## SiH3 on N(CH3)2-covered, Si-terminated NbSi2(10-12) (N(CH3)2 coverage 3.9 nm⁻²), in-plane cell area 1.53 nm²
rev-vdW-DF2 results
net Bader charge of the adsorbate: -0.30 e
adsorption-induced work function change: 0.01 eV
upper end of the adsorbate's harmonic vibrational spectrum: 2196 cm^-1